First-principles data

RuCo2NiAl4 (space group P4/mmm) (+2.4% biaxial strain in the (100) plane, other dimensions held) was studied in r2SCAN, where its electronic density of states near the Fermi level (within about 0.2 eV) equals 0.308 states/eV per atom, its near-EF spin polarization equals 12.80 % and its max. atomic spin moment ms equals 0.743 μ_B. Within r²SCAN-L, Cd4PbS3Se2 (space group I4mm) is found to have an electronic density of states near the Fermi level (within about 0.2 eV) of 0.071 states/eV per atom.